First-principles data

compound & symmetry & case & functional & remark & average electron effective mass [m_0] \\
\hline
CsRbH2 & R-3m & - & GGA-PBEsol & doubtful & 0.46 \\
β-gallium(II) sulfide & - & nanosheet, number of layers: 4 & PBE+D3(BJ) & - & 0.50 \\
ZrGeHf4O12 & I222 & - & revTPSS & - & 0.63 \\
SnSi₃S₈ & C2 & - & GGA-PBE & - & 0.60 \\
Ti₂Br₃Cl₅ & P1 & - & rSCAN & doubtful & 3.61 \\
platinum tin molybdenum selenide (PtSnMoSe₆) & R3 & nanosheet, 1 layer thick & DFT-LDA & doubtful & 1.04 \\
2H-tungsten ditelluride & P6₃/mmc & - & DFT-LDA & - & 0.39 \\
Mg3ZnSi4N8 & P1 & - & r²SCAN & - & 0.36 \\
magnesium zinc chloride (MgZnCl₄) & Pc & - & DFT-LDA & - & 0.38 \\
InAl₃AsPSb₂ & Cm & - & PBE+D3 & doubtful & 0.26 \\
BiSbAs₂O₁₀ & P1̄ & - & GGA-PBE & - & 0.64 \\
Ga2TeSSe & Cc & - & GGA-PBEsol & - & 0.15 \\
Cs₃OCl & P6₃/mmc & - & GGA-PBE & - & 0.40 \\
Sn₂Ge₂TeS₅ & P2₁ & - & GLLB-SC & - & 0.96 \\
magnesium zinc cadmium oxide (Mg₈ZnCdO₁₀) & C2/m & - & GGA-PBEsol & - & 0.31 \\
Mg₂SiGeO₆ & R3 & - & GGA-PBE & - & 0.42 \\
CsRbNaScF₆ & F4̄3m & - & GGA-PBEsol & doubtful & 7.08 \\
lead bismuth telluride (PbBi₂Te₄) & - & nanosheet & GGA-PBEsol & - & 0.09 \\
Hf₃ZrN₄Cl₄ & Cm & nanosheet, 1 layer thick & PBE+D3(BJ) & - & 0.62 \\
Ge₂BiSbSe₅ & Cm & - & mBJ & - & 0.20 \\
Na₄CrSO₈ & Amm2 & - & r²SCAN & doubtful & 4.31 \\
W₂SSe₃ & Pmc2₁ & nanosheet, number of layers: 2 & PBE+D3(BJ) & doubtful & 0.74 \\
Al2ZrO5 & Cmcm & - & GGA-PBE & doubtful & 1.56 \\
antifluorite rubidium selenide & - & - & GGA-PBEsol & - & 0.31 \\